r2SCAN+SOC predicts that TiIrGeSi (P4mm) (in the RuIrGeSi lattice) has a mean density of states in a window of roughly ±0.2 eV centred on EF of 0.449 states/eV per atom and a mean Fermi speed of 4.199 10⁵ m/s.

HISS predicts that NbMo2C2 (R-3m) has a mean density of states in a window of roughly ±0.2 eV centred on EF of 0.349 states/eV per atom.

BEEF-vdW gives D022 TaNi3 (I4/mmm) (biaxially strained by -1.2% in the (001) plane) a mean density of states in a window of roughly ±0.2 eV centred on EF of 0.377 states/eV per atom, a mean Fermi speed of 4.378 10⁵ m/s, an elastic strain energy of 3.976 meV atom⁻¹ and a half-trace of the in-plane stress tensor (compression negative) of -4.192 GPa.

r2SCAN-L predicts that HfRu2B2 (I4/mmm) (at a pressure of 4 GPa) has a mean density of states in a window of roughly ±0.2 eV centred on EF of 0.610 states/eV per atom.

r2SCAN meta-GGA predicts that Mg3Ti4Al (P4/mmm) (on the lattice of Mg3Sc4Al) has a mean density of states in a window of roughly ±0.2 eV centred on EF of 0.923 states/eV per atom and a spin polarisation of the electronic states near the Fermi level of 16.29 %.

PBEsol+SOC predicts that Mg2Y3Ag (P4/mmm) (in the Mg2Sc3Ag lattice) has a mean density of states in a window of roughly ±0.2 eV centred on EF of 0.895 states/eV per atom.

r2SCAN meta-GGA gives ordered HgS0.75Se0.25 (I4/mmm) (in the Cd4S3Se lattice) a mean density of states in a window of roughly ±0.2 eV centred on EF of 0.425 states/eV per atom.

vdW-DF3-opt1 predicts that YPd2In (P6_3/mmc) (at a pressure of 9 GPa) has a mean density of states in a window of roughly ±0.2 eV centred on EF of 0.548 states/eV per atom.

MS-PBEl predicts that Hf2RuNi (P4/mmm) has a mean density of states in a window of roughly ±0.2 eV centred on EF of 0.692 states/eV per atom and a mean Fermi speed of 4.119 10⁵ m/s.

HSE06 hybrid DFT predicts that Zr4RuRh (P4/mmm) has a mean density of states in a window of roughly ±0.2 eV centred on EF of 0.577 states/eV per atom.

optB88-vdW predicts that Pt4AgTiCu4 (Pmmm) has a mean density of states in a window of roughly ±0.2 eV centred on EF of 0.526 states/eV per atom.

DFT (PBEsol) predicts that WV2TaC4 (Pmm2) has a mean density of states in a window of roughly ±0.2 eV centred on EF of 0.464 states/eV per atom, a Hill shear modulus of 223.1 GPa, a Young's modulus (Voigt–Reuss–Hill average) of 548.9 GPa, a polycrystalline Poisson's ratio ν (Hill average) of 0.230, a polycrystalline P-wave velocity of 7.617 km/s and a shear sound speed (polycrystalline) of 4.509 km/s.

HSE06 hybrid DFT predicts that TiP-type ZrAs (P63/mmc) (started as P63/mmc) has a mean density of states in a window of roughly ±0.2 eV centred on EF of 0.238 states/eV per atom.

rSCAN gives MgNiZn (Imma) a mean density of states in a window of roughly ±0.2 eV centred on EF of 0.411 states/eV per atom.

DFT (PBEsol) predicts that 4H-metallic silver (+2.4% axial strain along [11-20] at fixed cross-section) has a mean density of states in a window of roughly ±0.2 eV centred on EF of 0.277 states/eV per atom, a mean Fermi speed of 13.42 10⁵ m/s, an elastic strain energy of 4.758 meV atom⁻¹ and a uniaxial stress σ (positive in tension) of 3.690 GPa.

r2SCAN+rVV10 predicts that Nb5VMo2 (C2) (under uniaxial strain of -4.5% in the [100] direction) has a mean density of states in a window of roughly ±0.2 eV centred on EF of 0.892 states/eV per atom.

DFT-LDA predicts that HfC2 (P6/mmm) (on the lattice of HfB2) has a mean density of states in a window of roughly ±0.2 eV centred on EF of 0.293 states/eV per atom and a mean Fermi speed of 8.451 10⁵ m/s.

LAK predicts that HfGe2 (hafnium digermanide) (Fddd) has a mean density of states in a window of roughly ±0.2 eV centred on EF of 0.295 states/eV per atom.

HSE06 hybrid DFT predicts that Pt3GeSi2 (Cm) has a mean density of states in a window of roughly ±0.2 eV centred on EF of 0.323 states/eV per atom.

DFT-LDA predicts that Ga5NAs4 (R3m) has a mean density of states in a window of roughly ±0.2 eV centred on EF of 0.073 states/eV per atom.

DFT-LDA gives LaScAl2 (P4/mmm) a mean density of states in a window of roughly ±0.2 eV centred on EF of 0.586 states/eV per atom and a mean Fermi speed of 3.773 10⁵ m/s.

r2SCAN meta-GGA gives Hf2NbSi (P4/mmm) a mean density of states in a window of roughly ±0.2 eV centred on EF of 0.691 states/eV per atom, a mean Fermi speed of 3.683 10⁵ m/s, an intraband plasma frequency ωp (isotropic average) of 4.183 eV, a bare in-plane plasma frequency ωp,ab of 4.437 eV, a bulk resistivity × MFP, directional mean of 11.93 10⁻¹⁶ Ω m² and a ρλ figure of merit for basal-plane transport of 10.31 10⁻¹⁶ Ω m².

rev-vdW-DF2 predicts that Nb4ZnSiC2 (P-6m2) (in the Nb4ZnAlC2 lattice) has a mean density of states in a window of roughly ±0.2 eV centred on EF of 0.514 states/eV per atom.

WC gives Pt2Al3 (P-3m1) a mean density of states in a window of roughly ±0.2 eV centred on EF of 0.174 states/eV per atom.